Simulation summary

compound	symmetry	method	result
Hg2Mg3S2Te3	R3m	PET-OMat-S (machine-learned potential)	arithmetic mean of the Voigt and Reuss shear moduli 12.20 GPa; aggregate Young's modulus Y (VRH) 33.11 GPa; second-order elastic constant C11 58.55 GPa; second-order elastic constant C12 29.29 GPa; second-order elastic constant C13 25.73 GPa; second-order elastic constant C33 67.69 GPa
Na2LiRhH6	Fm-3m	PET-OMAD-S (machine-learned potential)	arithmetic mean of the Voigt and Reuss shear moduli 32.95 GPa; aggregate Young's modulus Y (VRH) 77.81 GPa; second-order elastic constant C11 78.54 GPa; second-order elastic constant C12 21.70 GPa; second-order elastic constant C44 36.37 GPa; Poisson's ratio (Hill) 0.181
AgN₂P	I-42d	PET-OMat-S (machine-learned potential)	arithmetic mean of the Voigt and Reuss shear moduli 82.34 GPa; aggregate Young's modulus Y (VRH) 213.3 GPa; second-order elastic constant C11 283.5 GPa; second-order elastic constant C12 95.97 GPa; second-order elastic constant C13 140.3 GPa; second-order elastic constant C33 243.4 GPa
SbTeZn₂	P-6m2	MACE-MPA-0 (machine-learned potential)	arithmetic mean of the Voigt and Reuss shear moduli 5.60 GPa; aggregate Young's modulus Y (VRH) 16.15 GPa; second-order elastic constant C11 49.99 GPa; second-order elastic constant C12 41.78 GPa; second-order elastic constant C13 41.84 GPa; second-order elastic constant C33 67.72 GPa